Calculated properties

At the r2SCAN+rVV10 level, a two-dimensional (2D) nanosheet of ClCrS (bilayer, 180° twist, Cl on top of Cl) shows a net spin moment of 1.00 μB/atom.